Simulation summary

Calculations on Mg6As (P21/m) with r²SCAN yield an enthalpy of formation of -0.23 eV per atom. With r²SCAN, we obtain for LiMnAl2 (Fm-3m) an enthalpy of formation of -0.21 eV per atom. Calculations on WCoPt2 (I4/mmm) with revTPSS yield an enthalpy of formation of -0.17 eV per atom. With HSE06, we obtain for LiGe2P3 (Cmc21) an enthalpy of formation of -0.21 eV per atom.